Formula & Space group & Case & Theory & Distance from S to Mg (the 6 nearest Mg) [Å] & Stretching force constant between S and Mg (the 6 nearest Mg) [eV/Å²] \\
\hline
cubic MgO & Fm-3m & S substituting for O (SO), neutral charge state & GGA-PBEsol & 2.26 & 8.3 \\